PBEsol run on ordered Cs2LiIn0.5Ga0.5Cl6 (I4/mmm) (remark: doubtful: the cell and its end members may not have kept one structure) finished: energy relative to the composition-weighted average of Cs2LiInCl6 and Cs2LiGaCl6 in their P4/mmm forms = -1.502 meV atom⁻¹